First-principles data

Compound & Symmetry & Functional & Result \\
\hline
cubic Fe$_{2}$HfGe & Fm$\bar{3}$m, #225 & SevenNet-0 (machine-learned potential) & VRH shear modulus G 26.46 GPa; Hill-averaged Young's modulus 75.68 GPa; elastic constant C$_{11}$ 193.9 GPa; elastic constant C$_{12}$ 173.0 GPa; elastic constant C$_{44}$ 48.33 GPa; Poisson's ratio (Voigt–Reuss–Hill average) 0.430 \\
trigonal Al$_{2}$WNb$_{3}$C$_{2}$ & P3m1, #156 & PET-OMat-S (machine-learned potential) & VRH shear modulus G 100.3 GPa; Hill-averaged Young's modulus 252.1 GPa; elastic constant C$_{11}$ 288.9 GPa; elastic constant C$_{12}$ 80.98 GPa; elastic constant C$_{13}$ 135.1 GPa; elastic constant C$_{33}$ 275.8 GPa \\
rhombohedral ordered Cd$_{0.25}$Hg$_{0.75}$S & R3m, #160 & Stillinger-Weber (force field) & VRH shear modulus G 27.98 GPa; Hill-averaged Young's modulus 73.64 GPa; elastic constant C$_{11}$ 107.2 GPa; elastic constant C$_{12}$ 47.57 GPa; elastic constant C$_{13}$ 44.63 GPa; elastic constant C$_{33}$ 111.5 GPa \\
trigonal SrNb$_{2}$O$_{6}$ (strontium metaniobate) & P$\bar{3}$1m, #162 & PBEsol & VRH shear modulus G 42.39 GPa; Hill-averaged Young's modulus 111.5 GPa; elastic constant C$_{11}$ 233.4 GPa; elastic constant C$_{12}$ 128.2 GPa; elastic constant C$_{13}$ 54.67 GPa \\